Computed values

| Crystal | Symmetry | System | Theory | Remark | Result |
|---|---|---|---|---|---|
| monoclinic ZrO2 | P21/c | F on O's site next to Sc on Zr's site, charge 0, on the O site with 3 Zr at 2.05 to 2.16 Å | r2SCAN | such values missed their lab check, which had only other elements | initial-state Zr 3d binding-energy shift from the perfect crystal (one atom 2.8 Å from the defect's centre) 0.16 eV; initial-state Zr 3d binding-energy shift from the perfect crystal (one atom 3.1 Å from the defect's centre) 0.22 eV |
| HfZrO4 | Pc | Ga on Hf's site next to Ga on Hf's site, polar orthorhombic phase, Hf and Zr in alternate (001) planes, charge -2 | r2SCAN | such values missed their lab check, which had only other elements | initial-state Zr 3d binding-energy shift from the perfect crystal (one atom 3.3 Å from the defect's centre) -0.59 eV; initial-state Hf 4f binding-energy shift from the perfect crystal (one atom 4.3 Å from the defect's centre) -0.53 eV; initial-state Zr 3d binding-energy shift from the perfect crystal (one atom 5.3 Å from the defect's centre) -0.49 eV |